DFT results

| crystal | space group | theory | D(E) averaged from about 0.2 eV below to about 0.2 eV above E_F [states/eV per atom] |
|---|---|---|---|
| Pt₂AuZn₃ | P4/mmm | r2SCAN+D3(BJ)-ATM | 0.247 |